Q: What does the study of a defect (r2SCAN, against HSE06's band edges) give for Cu at an interstitial site in orthorhombic HfAl₂O₅ (Cmcm)?
A: The mid-gap defect formation energy in the most favourable chemical-potential limit is 1.75 eV and the formation energy of interstitial Cu at mid-gap, referenced to elemental Cu is 1.75 eV.

Task: estimate the the study of a defect (r2SCAN, against HSE06's band edges) result for interstitial Cu in wurtzite CdSe (P63mc).
Answer: mid-gap defect formation energy in the most favourable chemical-potential limit 0.63 eV and interstitial formation energy at mid-gap (elemental reference) 0.63 eV